Computed values

- Ti3TaAl2N2 in P3m1, S substituting for N (next to 3 Ta and 3 Ti), 1 in 8: mBEEF DOS within ~0.4 eV of E<sub>F</sub> 0.448 states/eV per atom
- Ru2Rh3CoAl6 in Fmmm, Ga substituting for Al (next to 4 Rh and 4 Ru), 1 in 12: DFT (PBEsol) (remark: doubtful) DOS within ~0.4 eV of E<sub>F</sub> 0.294 states/eV per atom
- Pd<sub>4</sub>Sr<sub>2</sub>GeAs<sub>3</sub> in C222, #21, Na<sub>Sr</sub> center, 1 in 6: r²SCAN+rVV10 DOS within ~0.4 eV of E<sub>F</sub> 0.485 states/eV per atom
- SnPd<sub>2</sub>Zr in Fm-3m, #225: DFT (PBEsol) DOS within ~0.4 eV of E<sub>F</sub> 0.458 states/eV per atom